Simulation summary

We ran WC on Na$_2$YScSe$_2$S$_2$ in P2/m (remark: doubtful: it includes the strain energy of another functional's geometry) and found that its energy of mixing from Na2YScSe4 and Na2YScS4 in the P2/m structure is 4.411 meV/atom.